According to r2SCAN, In2Na2Te3 in C2/m has a net moment of 0.0 μB per atom. At the r2SCAN level, Sc3CO2 in Immm shows a net moment of 0.0 μB per atom. According to r2SCAN, PbMg2O4 in P4122 has a net moment of 0.0 μB per atom. According to r2SCAN, AlMn2Si2 in C2/m has a net moment of 0.0 μB per atom. According to r2SCAN, S17Se6Zn24 in I-4m2 has a net moment of 0.0 μB per atom. At the optB88-vdW level, AsSbSe2W in P312 shows a net moment of 0.0 μB per atom. According to HSE06+D3, AgCs2CuSTe in P2/m has a net moment of 0.0 μB per atom. According to r2SCAN, SrAg2GeS4 in I222 has a net moment of 0.0 μB per atom. At the r2SCAN level, BaCu4KS4 in Cmmm shows a net moment of 0.0 μB per atom. According to r2SCAN0, Ba7Ca16CuBr48 in Cm (remark: the magnetic order is undecided) has a net moment of 0.0 μB per atom. According to r2SCAN+rVV10, Bi4Rh in Fddd has a net moment of 0.0 μB per atom. According to r2SCAN, β-indium monoselenide has a net moment of 0.0 μB per atom. According to r2SCAN+rVV10, SeSiTe in Cc has a net moment of 0.0 μB per atom. At the r2SCAN level, antiperovskite AlLa3N in Pm-3m shows a net moment of 0.0 μB per atom. At the r2SCAN level, Ba5O11Ta2 in Cmcm shows a net moment of 0.0 μB per atom. At the r2SCAN level, Al3CsIr4Pt4Sc7Te2 in Pmmm shows a net moment of 0.0 μB per atom.